Calculations on Al4AuCuY6 in I4/mmm with HSEsol yield a near-Fermi-level density of states (DOS, window half-width ≈ 0.4 eV) of 0.456 states/eV per atom.
With BEEF-vdW, we obtain for AgCuTiF8 in P3m1 (at 8 GPa) (remark: doubtful) a near-Fermi-level density of states (DOS, window half-width ≈ 0.4 eV) of 0.523 states/eV per atom and a largest single-site spin moment (m_max) of 0.285 μ_B.
Calculations on Ir7CoRu4 in C2 with HSEsol (remark: doubtful: a missing or small moment may come from starting with too little spin, or none) yield a near-Fermi-level density of states (DOS, window half-width ≈ 0.4 eV) of 0.702 states/eV per atom.
Calculations on Ir3Fe in Pm-3m (-0.8% uniaxial strain along [001]) with r2SCAN meta-GGA yield a near-Fermi-level density of states (DOS, window half-width ≈ 0.4 eV) of 0.926 states/eV per atom, a largest single-site spin moment (m_max) of 3.187 μ_B, an E_strain of 0.838 meV/atom and a uniaxial tensile stress (negative in compression) of -2.335 GPa.
Calculations on CoNiV4Se8 in P-1 (at 10 GPa) with optB88-vdW yield a near-Fermi-level density of states (DOS, window half-width ≈ 0.4 eV) of 0.696 states/eV per atom.
Calculations on ordered Sc4.5Al1.5N in P-3m1 with HSE06 hybrid DFT (remark: doubtful: the average over energy may be far from the value at the Fermi level itself, and can even change the other way) yield a near-Fermi-level density of states (DOS, window half-width ≈ 0.4 eV) of 0.643 states/eV per atom.
With DFT-LDA, we obtain for Al5Co2 in R-3m (no spin) a near-Fermi-level density of states (DOS, window half-width ≈ 0.4 eV) of 0.681 states/eV per atom.
Calculations on CrW2Te4Se2 in P3m1 (spins ferromagnetic) with vdW-DF-cx yield a near-Fermi-level density of states (DOS, window half-width ≈ 0.4 eV) of 0.310 states/eV per atom, a spin polarization around the Fermi energy of 46.01 % and a largest single-site spin moment (m_max) of 2.443 μ_B.
With SCAN+rVV10, we obtain for Pt2Fe4NbTa in P4/mmm (no spin) a near-Fermi-level density of states (DOS, window half-width ≈ 0.4 eV) of 1.036 states/eV per atom.
Calculations on LaOs4As12 in Im-3 (at 3 GPa) with SCAN yield a near-Fermi-level density of states (DOS, window half-width ≈ 0.4 eV) of 0.536 states/eV per atom.
With DFT-LDA, we obtain for Ti2VSi3C6 in P3m1 (+2% uniaxial strain along [11-20], other dimensions held) a near-Fermi-level density of states (DOS, window half-width ≈ 0.4 eV) of 0.325 states/eV per atom.
Calculations on ordered Mn8Sn0.5Ge0.5 in C2/m with DFT (PBEsol) (remark: doubtful: the average over energy may be far from the value at the Fermi level itself, and can even change the other way) yield a near-Fermi-level density of states (DOS, window half-width ≈ 0.4 eV) of 1.206 states/eV per atom.